Calculated properties

Compound, Case, Theory, Remark, Gibbs energy barrier at 25 °C (largest rise from the reactants or any minimum reached first) [kJ/mol], "Log10 of the Eyring rate per bond in s⁻¹ (25 °C, 1 mol/L of etchant)"
the aqueous cleavage of the In-As bond of In(OH)2(H2O)-AsH2 (a cluster model of InAs) by acid hydrolysis with H3O⁺, "6 further explicit waters, etchant at 1 mol/L, hydrolysis", PBE0-D3(BJ)/SMD//B3LYP-D4, "this method missed its lab check; the metal has fewer neighbors than in many solids, so may react far more easily than its film; the metal may hold too few waters; ωB97M-V's barriers on metals are below measured ones", 83.9, -1.9